Calculated properties

Calculations on L21 InPt₂Sc with DFT (r2SCAN) yield a ΔE_f of -1.01 eV/atom.
With hybrid DFT (HSE06), we obtain for RuAlSrBaO₆ (space group F4̄3m) a ΔE_f of -2.37 eV/atom.
With DFT (r2SCAN), we obtain for Sr₂C₃ (space group C2/m) a ΔE_f of -0.17 eV/atom.
Calculations on Sc₂NiSbO₆ (space group P1) with r2SCAN+U+rVV10 yield a ΔE_f of -2.67 eV/atom.
Calculations on TiGaIn₃Fe₆MnO₁₈ (space group Pnn2) with r2SCAN+U yield a ΔE_f of -1.93 eV/atom.
Calculations on CoCrThYSi₄ (space group Pmmn) with DFT (r2SCAN) yield a ΔE_f of -0.68 eV/atom.
With DFT (r2SCAN), we obtain for AgCaTe₂ (space group P1) a ΔE_f of -0.98 eV/atom.
In experiments on Sr3As2O8 (R-3m), the formation enthalpy is -800.7 kcal/mol, or -2.671 eV/atom (single crystal, 298 K). Calculations on Sr₃As₂O₈ (space group R3̄m) with DFT (r2SCAN) yield a ΔE_f of -2.52 eV/atom.